{"formula": "gaseous SiCpCl3⁻", "case": "doublet, anion of: trichloro(cyclopentadienyl)silane", "xc": "ωB97X-D3(BJ)", "smallest Cl-Si-Cp angle [degrees]": 81, "largest Cl-Si-Cp angle [degrees]": 112}